Calculated properties

Ti2CrTe4 (space group C2/m), (110) surface plane, 3.6 Å thick by PBEsol → E_surf 0.58 J m⁻²
Zn2TlCsSb2 (space group P-3m1), (11-20) surface plane, 4.5 Å thick by PBEsol → E_surf 0.39 J m⁻²
Ta2TiC2 (space group C2/c), (110) surface plane, 8.8 Å thick by PET-OMAD-S (machine-learned potential) → E_surf 3.72 J m⁻²
Al3Co2Fe (space group P4/mmm), (101) surface plane, 10.7 Å thick by PBEsol → E_surf 2.81 J m⁻²
LiMgN (space group F-43m), (110) surface, 7.0 Å film by sX-LDA (remark: doubtful: it includes the strain energy of another functional's geometry) → E_surf 1.64 J m⁻²
GaCu2PdSc4 (space group R-3m), (10-10) surface plane, 4.0 Å thick by HISS (remark: doubtful: it includes the strain energy of another functional's geometry) → E_surf 1.55 J m⁻²
SnRuLa3 (space group P21/m), (010) surface plane, 10.9 Å thick by PBEsol → E_surf 1.05 J m⁻²
Mg5YAg6 (space group P2/m), (001) surface, 21.3 Å film by optB86b-vdW (remark: doubtful: it includes the strain energy of another functional's geometry) → E_surf 1.02 J m⁻²